Computed values

| crystal | space group | system | theory | surface energy [J/m2] |
|---|---|---|---|---|
| Cu3SbTe4 | I-42m | (100) surface, 6.0 Å film | r2SCAN meta-GGA | 0.46 |